Computed values

Within a mean-field microkinetic model on optB88-vdW//rev-vdW-DF2 (worse than guessing on published processes), molybdenum thermal ALD on the Mo(110) surface by alternating Mo(CH2CHCHCH2)3 and O3 pulses (doses: 10 Pa for 2 s then 100 Pa for 10 s, with 5 s purges) (remark: this model missed its lab check; depends on steps whose barriers are unknown; the precursor already loosens a ligand as it lands; the model has no sink for the precursor's carbon, so any that stays limits growth; saturation is unsure, as dense layers rebuild the surface; no growth of Mo, with solid MoO2 favoured; that may be false, as this functional puts deposition too far uphill) is found to have a net Mo growth per cycle (100 °C) of 0.00 atoms/nm², a net Mo growth per cycle (200 °C) of 0.00 atoms/nm² and a net Mo growth per cycle (300 °C) of 0.00 atoms/nm². thermal atomic layer deposition of MoSi2 from MoO2Cl2 followed by SiH4 on the Si-terminated (112) surface of tetragonal MoSi2 (doses: 10 Pa for 2 s then 100 Pa for 10 s, with 5 s purges) was studied in a mean-field microkinetic model on RPBE//rev-vdW-DF2 (worse than guessing on published processes) (remark: this model missed its lab check; some by-products' volatility is assumed; saturation is unsure, as dense layers rebuild the surface; no growth of MoSi2, with solid SiO2 favoured; that may be false, as this functional puts deposition too far uphill; not yet steady), where its net Mo growth per cycle (400 °C) equals 0.029 atoms/nm² and its net Si growth per cycle (400 °C) equals 0.058 atoms/nm².